DFT results

We ran r2SCAN meta-GGA on La3Rh2Zn [P4/mmm, no. 123] and found that its reflectance (450 nm) is 52 %, its reflectance (550 nm) is 55 %, its reflectance (633 nm) is 48 % and its reflectance (650 nm) is 47 %.
When Tl2PaWO6 [Fm-3m] is calculated with HSE06 hybrid DFT, the calculated band gap is 0.00 eV.
When CoRh2Pt6 [Fmmm] is calculated with r2SCAN meta-GGA, the formation energy is -0.08 eV per atom.
We ran r2SCAN+rVV10 on Ag2Br9Cs3Pb [P-3m1, no. 164] and found that its plasma frequency is 1.81 eV, its rms Fermi velocity is 3.58 ×10⁵ m/s, its resistivity times mean free path is 55.5 ×10⁻¹⁶ Ω m², its lowest plasma frequency is 1.66 eV, its highest plasma frequency is 1.88 eV and its resistivity times mean free path along best axis is 52.1 ×10⁻¹⁶ Ω m².
We ran r2SCAN+rVV10 shifted to the HSE06 gap on Ga2PaCl8 [C2/m] and found that its refractive index at long wavelengths is 1.79, its electronic permittivity is 3.22, its refractive index at 589 nm is 1.82, its birefringence at long wavelengths is 0.106, its birefringence at 589 nm is 0.118 and its Abbe number is 35.
When Rb2AlF5 [P4/mmm] is calculated with r2SCAN meta-GGA, the hole mass (in the ab plane) is 24 m_e and the hole mass (along c) is 29 m_e.
We ran r2SCAN meta-GGA on Ir2Mg2Nb [Cmmm, no. 65] and found that its mean interband ε2 from 800 to 2500 nm is 25.
When CuMnS4Zn2 [I-42m, no. 121] is calculated with r2SCAN meta-GGA, the shear modulus is 23.9 GPa, the Young's modulus is 64.8 GPa, the Poisson ratio is 0.36, the density is 4.06 g/cm³, the hydrostatic bulk modulus is 74.6 GPa and the universal anisotropy index is 1.2.